Task: estimate the PBEsol + non-self-consistent spin-orbit coupling on rescaled r²SCAN geometries result for a free-standing 1.17 nm thick (110) film of cubic Au (gold) [#225] ([001] transport, 8 ML slab, 300 K) (remark: not checked against measurements).
Answer: ballistic conductance divided by width (G_b/W) 10.3 G₀/nm, specific ballistic conductance G_b/A 0.692 ×10¹⁵ S/m², Sharvin conductance per unit area relative to the bulk value 0.784 and conductivity relative to bulk at the same constant relaxation time 0.620

Q: What does PBEsol on rescaled r²SCAN geometries give for a free-standing 0.69 nm thick (111) film of Al [Fm-3m] (3 atomic layers, with 7.3 Cl atoms/nm² adsorbed in an ordered layer on the top face, 300 K, current along [10-1]) (remark: not checked against measurements; partly reconstructed from the ideal cut; the adsorbed atoms are so close that they probably repel and overlap)?
A: The ballistic conductance divided by width (G_b/W) is 13.6 G₀/nm, the specific ballistic conductance G_b/A is 1.52 ×10¹⁵ S/m², the Sharvin conductance per unit area relative to the bulk value is 1.04, the conductivity relative to bulk at the same constant relaxation time is 0.901 and the ballistic conductance normalized to the clean-film value in the same crystallographic direction is 1.23.

Q: What does DFT-r2SCAN give for a free-standing 1.19 nm thick (101) film of tetragonal WSi₂ (tungsten disilicide) [#139] (12 atomic layers thick, terminated on each side by Si 0.99 Å above the next W plane before relaxation, current in the [1-1-1] direction at 300 K) (remark: not checked against measurements)?
A: The ballistic Landauer conductance per unit width at μ − E_F = -0.2 eV is 7.49 G₀/nm, the ballistic Landauer conductance per unit width at μ − E_F = -0.1 eV is 6.84 G₀/nm, the ballistic Landauer conductance per unit width at μ − E_F = +0.1 eV is 5.87 G₀/nm and the ballistic Landauer conductance per unit width at μ − E_F = +0.2 eV is 5.30 G₀/nm.

Q: What does PBEsol + non-self-consistent spin-orbit coupling on rescaled r²SCAN geometries give for a free-standing 0.65 nm thick (110) film of cubic ZrN (zirconium nitride) [#225] ([1-10] transport, 4 ML slab, 300 K) (remark: not checked against measurements; functionals differ widely on its moments)?
A: The ballistic Landauer conductance per unit width at μ − E_F = -0.2 eV is 6.51 G₀/nm, the ballistic Landauer conductance per unit width at μ − E_F = -0.1 eV is 6.40 G₀/nm, the ballistic Landauer conductance per unit width at μ − E_F = +0.1 eV is 7.20 G₀/nm and the ballistic Landauer conductance per unit width at μ − E_F = +0.2 eV is 9.01 G₀/nm.

Q: What does PBEsol on rescaled r²SCAN geometries give for a free-standing 0.68 nm thick (110) film of cubic Ir (iridium) [#225] (slab of 5 atomic layers, ordered O adlayer (9.5 atoms/nm²) on the top surface, 300 K, transport along [001]) (remark: not checked against measurements)?
A: The ballistic Landauer conductance per unit width at μ − E_F = -0.2 eV is 9.33 G₀/nm, the ballistic Landauer conductance per unit width at μ − E_F = -0.1 eV is 7.44 G₀/nm, the ballistic Landauer conductance per unit width at μ − E_F = +0.1 eV is 8.13 G₀/nm and the ballistic Landauer conductance per unit width at μ − E_F = +0.2 eV is 11.2 G₀/nm.

Task: estimate the RPBE on rescaled PBEsol geometries result for a free-standing 1.78 nm thick (0001) film of hexagonal Co (cobalt) [#194] ([11-20] transport, 9 ML slab, 300 K) (remark: not checked against measurements).
Answer: ballistic Landauer conductance per unit width at μ − E_F = -0.2 eV 24.8 G₀/nm, ballistic Landauer conductance per unit width at μ − E_F = -0.1 eV 25.6 G₀/nm, ballistic Landauer conductance per unit width at μ − E_F = +0.1 eV 26.5 G₀/nm and ballistic Landauer conductance per unit width at μ − E_F = +0.2 eV 27.7 G₀/nm

Q: What does PBEsol on rescaled r²SCAN geometries give for a free-standing 1.15 nm thick (111) film of cubic Nb (niobium) [#229] ([1-21] transport, 12 ML slab, 300 K) (remark: not checked against measurements; functionals differ widely on its moments)?
A: The ballistic Landauer conductance per unit width at μ − E_F = -0.2 eV is 12.2 G₀/nm, the ballistic Landauer conductance per unit width at μ − E_F = -0.1 eV is 8.36 G₀/nm, the ballistic Landauer conductance per unit width at μ − E_F = +0.1 eV is 7.72 G₀/nm and the ballistic Landauer conductance per unit width at μ − E_F = +0.2 eV is 8.41 G₀/nm.

Task: estimate the DFT-r2SCAN result for a free-standing 2.35 nm thick (10-10) film of hexagonal Ru (ruthenium) [#194] (20 atomic layers thick, both Ru surface layers 0.78 Å above the subsurface layer as cut, current in the [1-210] direction at 300 K) (remark: not checked against measurements; magnetic here, unlike the bulk, perhaps spuriously; functionals differ widely on its moments).
Answer: ballistic Landauer conductance per unit width at μ − E_F = -0.2 eV 38.2 G₀/nm, ballistic Landauer conductance per unit width at μ − E_F = -0.1 eV 37.6 G₀/nm, ballistic Landauer conductance per unit width at μ − E_F = +0.1 eV 37.1 G₀/nm and ballistic Landauer conductance per unit width at μ − E_F = +0.2 eV 38.5 G₀/nm

Task: estimate the PBEsol on rescaled r²SCAN geometries result for a free-standing 0.61 nm thick (110) film of cubic NiAl (nickel monoaluminide) [#221] (slab of 3 atomic layers, ordered F adlayer (8.6 atoms/nm²) on the top surface, 300 K, transport along [1-10]) (remark: not checked against measurements).
Answer: ballistic conductance divided by width (G_b/W) 7.10 G₀/nm, specific ballistic conductance G_b/A 0.907 ×10¹⁵ S/m², Sharvin conductance per unit area relative to the bulk value 0.879, conductivity relative to bulk at the same constant relaxation time 0.707 and ballistic conductance normalized to the clean-film value in the same crystallographic direction 1.03

Q: What does RPBE on rescaled r²SCAN geometries give for a free-standing 3.07 nm thick (111) film of cubic CoSi₂ (cobalt disilicide) [#225] (atomic layers: 30, termination: Si on Co (both surfaces), as-cut outer layer spacing: 0.77 Å, adsorbate: N (ordered, top surface), coverage: 8.2 atoms/nm², temperature: 300 K, current direction: [1-21]) (remark: not checked against measurements)?
A: The ballistic Landauer conductance per unit width at μ − E_F = -0.2 eV is 29.9 G₀/nm, the ballistic Landauer conductance per unit width at μ − E_F = -0.1 eV is 28.8 G₀/nm, the ballistic Landauer conductance per unit width at μ − E_F = +0.1 eV is 25.8 G₀/nm and the ballistic Landauer conductance per unit width at μ − E_F = +0.2 eV is 24.0 G₀/nm.

Task: estimate the RPBE on rescaled r²SCAN geometries result for a free-standing 0.21 nm thick (100) film of orthorhombic Cu₃Al [#59] (axis convention: a shorter than b, atomic layers: 1, temperature: 300 K, transport direction: [001]) (remark: not checked against measurements).
Answer: ballistic conductance divided by width (G_b/W) 3.98 G₀/nm, specific ballistic conductance G_b/A 1.44 ×10¹⁵ S/m², Sharvin conductance per unit area relative to the bulk value 1.54 and conductivity relative to bulk at the same constant relaxation time 1.83

Q: What does PBEsol on rescaled r²SCAN geometries give for a free-standing 1.14 nm thick (100) film of Rh [Fm-3m] (6 atomic layers, with 6.9 F atoms/nm² adsorbed in an ordered layer on the top face, 300 K, current along [011]) (remark: not checked against measurements)?
A: The ballistic conductance divided by width (G_b/W) is 18.8 G₀/nm, the specific ballistic conductance G_b/A is 1.29 ×10¹⁵ S/m², the Sharvin conductance per unit area relative to the bulk value is 0.553, the conductivity relative to bulk at the same constant relaxation time is 0.380 and the ballistic conductance normalized to the clean-film value in the same crystallographic direction is 0.687.